MnFeZrGe₂ in I4̄m2, No. 119, under an applied pressure of 1.5 GPa by PBEsol -> unit-cell parameter a 3.736 Å, lattice parameter c 10.54 Å, ρ 7.843 g/cm3, mean nearest-neighbour distance 2.461 Å, shortest center-to-vertex distance in the Mn coordination polyhedron 2.350 Å, longest Mn–neighbour distance in the first coordination sphere 2.642 Å